DFT results

Task: estimate the HSE06 with r2SCAN's spin-orbit shift result for the HfS2/phosphorene vdW heterojunction.
Answer: calculated bandgap of phosphorene 1.55 eV and calculated bandgap of HfS2 2.01 eV

Task: estimate the r2SCAN+rVV10 with HSE06 band edges result for Fm-3m NaBr(100) on F-43m ZnTe(110).
Answer: ΔEv (NaBr relative to ZnTe) -2.26 eV and ΔEc (NaBr relative to ZnTe) 1.05 eV

Task: estimate the r2SCAN+rVV10 result for rock-salt KF(100) on a cubic SiGe(110) substrate.
Answer: interface separation energy 0.240 J/m2, shortest distance across the interface 2.07 angstrom and interface dipole Δ -2.33 eV

Q: What does r2SCAN+rVV10 with HSE06 band edges give for a film of fluorite-type PrH2(111) on cubic Ge(111), coincidence cell 3 (remark: this method failed a lab check: a barrier's change between two metals on one substrate; 4f levels left out)?
A: The ΦBn is 0.740 eV and the ΦBp is -0.0691 eV.

Q: What does HSE06+SOC give for a GaAs0.625Sb0.375/AlAs heterostructure, (110) orientation, at the in-plane lattice constant of GaAs0.835P0.165?
A: The ΔEc (AlAs relative to GaAs0.625Sb0.375) is -0.00283 eV, the ΔEv (GaAs0.625Sb0.375 relative to AlAs) is 1.12 eV, the calculated bandgap of GaAs0.625Sb0.375 is 0.773 eV and the calculated bandgap of AlAs is 1.89 eV.

Q: What does r2SCAN+rVV10 with HSE06 band edges give for a hexagonal CdSe(10-10)/cubic BaS(100) stack?
A: The ΔEv (CdSe relative to BaS) is 0.660 eV and the ΔEc (CdSe relative to BaS) is -0.948 eV.

Q: What does r2SCAN+rVV10 give for cubic LiBr(110) on a tetragonal CuAlS2(101) substrate, coincidence cell 3?
A: The interface separation energy is 0.526 J/m2, the shortest distance across the interface is 2.36 angstrom and the interface dipole Δ is -1.56 eV.

Q: What does DFT (r2SCAN) give for Nb6Ga3N2 (P6_3/mcm)?
A: The heat of formation is -0.69 eV atom⁻¹.

Task: estimate the HSE06+SOC result for an In0.3125Ga0.6875As/Al0.625Ga0.375As0.25Sb0.75 heterostructure, (001) orientation, at the in-plane lattice constant of In0.375Al0.625As.
Answer: ΔEc (Al0.625Ga0.375As0.25Sb0.75 relative to In0.3125Ga0.6875As) 0.815 eV, ΔEv (In0.3125Ga0.6875As relative to Al0.625Ga0.375As0.25Sb0.75) -0.439 eV, calculated bandgap of In0.3125Ga0.6875As 0.719 eV and calculated bandgap of Al0.625Ga0.375As0.25Sb0.75 1.09 eV

Task: estimate the r2SCAN+rVV10 result for P-3m1 PtS2(0001) on Fm-3m MgO(100).
Answer: interface separation energy 0.458 J/m2, shortest distance across the interface 2.85 angstrom and interface dipole Δ 0.220 eV

Task: estimate the r2SCAN with HSE06 band edges result for TiZr on amorphous Al2O3 (remark: a learned potential made the glass; doubtful).
Answer: ΦBp 4.65 eV

Q: What does HSE06+SOC give for an AlAs/GaAs heterostructure, (001) orientation, at the in-plane lattice constant of GaAs?
A: The ΔEc (GaAs relative to AlAs) is -0.0791 eV, the ΔEv (AlAs relative to GaAs) is -0.587 eV, the calculated bandgap of AlAs is 1.97 eV and the calculated bandgap of GaAs is 1.30 eV.
Measurements on the interface of AlAs with GaAs find a valence band offset of 0.45 eV (GaAs's edge is the higher, average of experiments, uncertainty about 0.2 eV). Measurements on the interface of GaAs with AlAs find a conduction band offset of 0.29 eV (AlAs's edge is the higher, 300 K).